In dangling bond (backed by two P and one O) with Si in place of the In near the interface of HfO2 on In-terminated InP(001), 1.0 Å into the InP from interface 2, the lower cation-terminated (001) face of InP against HfO2 / HSE06 hybrid DFT (remark: one site in one model; a hybrid's energy for a metal is a doubtful reference; not checked against measurements) / passivation reaction energy (negative if exothermic) exchanging atoms with Si and tetragonal In (Fermi level at mid-gap of InP): -1.10 eV